{"formula": "tetragonal PdPtSb", "sg": "P4/nmm, no. 129", "xc": "r²SCAN", "palladium electric field gradient (Vzz) [×10²¹ V/m²]": -3.52, "palladium electric field gradient (EFG) asymmetry parameter": 0.00, "magnitude of e²qQ/h at the Pd site [MHz]": 56.2, "highest ν_NQR(Pd) [MHz]": 16.8, "antimony electric field gradient (Vzz) [×10²¹ V/m²]": -11.7, "antimony electric field gradient (EFG) asymmetry parameter": 0.00}
{"formula": "trigonal Ti8C3Sb2N3", "sg": "P-3m1, no. 164", "xc": "r²SCAN", "antimony electric field gradient (Vzz) [×10²¹ V/m²]": -24.3, "antimony electric field gradient (EFG) asymmetry parameter": 0.00, "magnitude of e²qQ/h at the Sb site [MHz]": 319, "highest ν_NQR(Sb) [MHz]": 95.8}
{"formula": "rhombohedral Cs5Rb3F8", "sg": "R-3m, no. 166", "xc": "r²SCAN", "rubidium electric field gradient (Vzz) [×10²¹ V/m²]": 1.48, "rubidium electric field gradient (EFG) asymmetry parameter": 0.94, "magnitude of e²qQ/h at the Rb site [MHz]": 4.77, "highest ν_NQR(Rb) [MHz]": 2.71}
{"formula": "trigonal RbTl3(SeO4)2", "sg": "P-3m1, no. 164", "xc": "r²SCAN", "rubidium electric field gradient (Vzz) [×10²¹ V/m²]": -4.87, "rubidium electric field gradient (EFG) asymmetry parameter": 0.00, "magnitude of e²qQ/h at the Rb site [MHz]": 15.7, "highest ν_NQR(Rb) [MHz]": 7.85, "selenium electric field gradient (Vzz) [×10²¹ V/m²]": -0.062, "selenium electric field gradient (EFG) asymmetry parameter": 0.00}
{"formula": "monoclinic PdGa2I4Br2Cl2", "sg": "C2/m, no. 12", "xc": "r2SCAN+rVV10", "gallium electric field gradient (Vzz) [×10²¹ V/m²]": 6.64, "gallium electric field gradient (EFG) asymmetry parameter": 0.73, "magnitude of e²qQ/h at the Ga site [MHz]": 27.5, "highest ν_NQR(Ga) [MHz]": 14.9, "iodine electric field gradient (Vzz) [×10²¹ V/m²]": -60.0, "iodine electric field gradient (EFG) asymmetry parameter": 0.26}
{"formula": "rhombohedral Cr2GeVS6", "sg": "R3, no. 146", "xc": "r²SCAN", "germanium electric field gradient (Vzz) [×10²¹ V/m²]": 1.08, "germanium electric field gradient (EFG) asymmetry parameter": 0.61, "magnitude of e²qQ/h at the Ge site [MHz]": 5.13, "highest ν_NQR(Ge) [MHz]": 0.828, "vanadium electric field gradient (Vzz) [×10²¹ V/m²]": 0.69, "vanadium electric field gradient (EFG) asymmetry parameter": 0.59}
{"formula": "CaFeRuB2", "sg": "I-4m2", "xc": "r²SCAN", "calcium electric field gradient (Vzz) [×10²¹ V/m²]": -3.80, "calcium electric field gradient (EFG) asymmetry parameter": 0.00, "magnitude of e²qQ/h at the Ca site [MHz]": 3.75, "highest ν_NQR(Ca) [MHz]": 0.803, "iron electric field gradient (Vzz) [×10²¹ V/m²]": 7.94, "iron electric field gradient (EFG) asymmetry parameter": 0.00}
{"formula": "La2MgHfO6", "sg": "P21/c", "xc": "r²SCAN", "lanthanum electric field gradient (Vzz) [×10²¹ V/m²]": -12.6, "lanthanum electric field gradient (EFG) asymmetry parameter": 0.15, "magnitude of e²qQ/h at the La site [MHz]": 62.6, "highest ν_NQR(La) [MHz]": 13.4, "magnesium electric field gradient (Vzz) [×10²¹ V/m²]": 0.159, "magnesium electric field gradient (EFG) asymmetry parameter": 0.85}
{"formula": "monoclinic Y4NiSeS2", "sg": "P2/m, no. 10", "xc": "r²SCAN", "nickel electric field gradient (Vzz) [×10²¹ V/m²]": -4.48, "nickel electric field gradient (EFG) asymmetry parameter": 0.67, "magnitude of e²qQ/h at the Ni site [MHz]": 17.6, "highest ν_NQR(Ni) [MHz]": 9.40, "selenium electric field gradient (Vzz) [×10²¹ V/m²]": 2.65, "selenium electric field gradient (EFG) asymmetry parameter": 0.45}
{"formula": "La12Fe6In", "sg": "Im-3", "xc": "r²SCAN", "indium electric field gradient (Vzz) [×10²¹ V/m²]": 1.63, "indium electric field gradient (EFG) asymmetry parameter": 0.26, "magnitude of e²qQ/h at the In site [MHz]": 30.5, "highest ν_NQR(In) [MHz]": 5.05}
{"formula": "rhombohedral La2(SeO4)3", "sg": "R-3c, no. 167", "xc": "r²SCAN", "lanthanum electric field gradient (Vzz) [×10²¹ V/m²]": 2.34, "lanthanum electric field gradient (EFG) asymmetry parameter": 0.00, "magnitude of e²qQ/h at the La site [MHz]": 11.7, "highest ν_NQR(La) [MHz]": 2.50, "selenium electric field gradient (Vzz) [×10²¹ V/m²]": 0.84, "selenium electric field gradient (EFG) asymmetry parameter": 0.12}
{"formula": "monoclinic La3ONSe2", "sg": "C2/m, no. 12", "xc": "r²SCAN", "oxygen electric field gradient (Vzz) [×10²¹ V/m²]": -1.40, "oxygen electric field gradient (EFG) asymmetry parameter": 0.45, "magnitude of e²qQ/h at the O site [MHz]": 0.868, "highest ν_NQR(O) [MHz]": 0.251, "nitrogen electric field gradient (Vzz) [×10²¹ V/m²]": -1.29, "nitrogen electric field gradient (EFG) asymmetry parameter": 0.12}
{"formula": "orthorhombic Zr3Ta", "sg": "Cmcm, no. 63", "xc": "r²SCAN", "tantalum electric field gradient (Vzz) [×10²¹ V/m²]": -4.62, "tantalum electric field gradient (EFG) asymmetry parameter": 0.48, "magnitude of e²qQ/h at the Ta site [MHz]": 354, "highest ν_NQR(Ta) [MHz]": 74.1}
{"formula": "tetragonal TlGaSe2", "sg": "I4/mcm, no. 140", "xc": "r2SCAN+rVV10", "thallium electric field gradient (Vzz) [×10²¹ V/m²]": 1.17, "thallium electric field gradient (EFG) asymmetry parameter": 0.00, "gallium electric field gradient (Vzz) [×10²¹ V/m²]": -1.91, "gallium electric field gradient (EFG) asymmetry parameter": 0.00, "magnitude of e²qQ/h at the Ga site [MHz]": 7.91, "highest ν_NQR(Ga) [MHz]": 3.96}
{"formula": "orthorhombic La2Rh4Ge3", "sg": "Cmce, no. 64", "xc": "r²SCAN", "lanthanum electric field gradient (Vzz) [×10²¹ V/m²]": 6.22, "lanthanum electric field gradient (EFG) asymmetry parameter": 0.78, "magnitude of e²qQ/h at the La site [MHz]": 31.0, "highest ν_NQR(La) [MHz]": 6.22}
{"formula": "tetragonal Cs3Sr2I2Cl5", "sg": "I4/mmm, no. 139", "xc": "r2SCAN+rVV10", "strontium electric field gradient (Vzz) [×10²¹ V/m²]": 1.10, "strontium electric field gradient (EFG) asymmetry parameter": 0.00, "magnitude of e²qQ/h at the Sr site [MHz]": 8.14, "highest ν_NQR(Sr) [MHz]": 1.36, "iodine electric field gradient (Vzz) [×10²¹ V/m²]": 3.09, "iodine electric field gradient (EFG) asymmetry parameter": 0.00}
{"formula": "hexagonal ScSnH", "sg": "P-6m2, no. 187", "xc": "r²SCAN", "hydrogen electric field gradient (Vzz) [×10²¹ V/m²]": -0.75, "hydrogen electric field gradient (EFG) asymmetry parameter": 0.00, "magnitude of e²qQ/h at the H site [MHz]": 0.052, "highest ν_NQR(H) [MHz]": 0.039}
{"formula": "GdOs2CP", "sg": "Cmcm", "xc": "r²SCAN", "gadolinium electric field gradient (Vzz) [×10²¹ V/m²]": 6.97, "gadolinium electric field gradient (EFG) asymmetry parameter": 0.02, "magnitude of e²qQ/h at the Gd site [MHz]": 214, "highest ν_NQR(Gd) [MHz]": 107, "carbon electric field gradient (Vzz) [×10²¹ V/m²]": -3.51, "carbon electric field gradient (EFG) asymmetry parameter": 0.28}
{"formula": "tetragonal LaAu2AlGe", "sg": "P4/nmm, no. 129", "xc": "r²SCAN", "lanthanum electric field gradient (Vzz) [×10²¹ V/m²]": 4.63, "lanthanum electric field gradient (EFG) asymmetry parameter": 0.00, "magnitude of e²qQ/h at the La site [MHz]": 23.1, "highest ν_NQR(La) [MHz]": 4.94, "aluminum electric field gradient (Vzz) [×10²¹ V/m²]": -0.89, "aluminum electric field gradient (EFG) asymmetry parameter": 0.00}
{"formula": "orthorhombic Cs2Pu2Cl7", "sg": "Cmmm, no. 65", "xc": "r2SCAN+U", "cesium electric field gradient (Vzz) [×10²¹ V/m²]": 10.0, "cesium electric field gradient (EFG) asymmetry parameter": 0.32, "magnitude of e²qQ/h at the Cs site [MHz]": 0.830, "highest ν_NQR(Cs) [MHz]": 0.176}
{"formula": "monoclinic CaY3As4", "sg": "P2/c, no. 13", "xc": "r2SCAN+rVV10", "calcium electric field gradient (Vzz) [×10²¹ V/m²]": 0.09, "calcium electric field gradient (EFG) asymmetry parameter": 0.09, "magnitude of e²qQ/h at the Ca site [MHz]": 0.084, "highest ν_NQR(Ca) [MHz]": 0.018}
{"formula": "NASICON-type PbZr4(PO4)6", "xc": "r²SCAN", "lead electric field gradient (Vzz) [×10²¹ V/m²]": -23.5, "lead electric field gradient (EFG) asymmetry parameter": 0.00, "phosphorus electric field gradient (Vzz) [×10²¹ V/m²]": 0.99, "phosphorus electric field gradient (EFG) asymmetry parameter": 0.65}
{"formula": "monoclinic K2MnCr2S6", "sg": "C2/m, no. 12", "xc": "r²SCAN", "potassium electric field gradient (Vzz) [×10²¹ V/m²]": -3.07, "potassium electric field gradient (EFG) asymmetry parameter": 0.06, "magnitude of e²qQ/h at the K site [MHz]": 4.47, "highest ν_NQR(K) [MHz]": 2.24, "manganese electric field gradient (Vzz) [×10²¹ V/m²]": 0.95, "manganese electric field gradient (EFG) asymmetry parameter": 0.39}
{"formula": "tetragonal Ti3In", "sg": "I4/mmm, no. 139", "xc": "r²SCAN", "indium electric field gradient (Vzz) [×10²¹ V/m²]": 1.99, "indium electric field gradient (EFG) asymmetry parameter": 0.23, "magnitude of e²qQ/h at the In site [MHz]": 37.1, "highest ν_NQR(In) [MHz]": 6.15}